crystal  symmetry  case  theory  mean lateral strain ε_lat [%]
Zn₇S₅SeTe  R3m  +0.5% uniaxial strain parallel to [0001]  HSE06  -0.121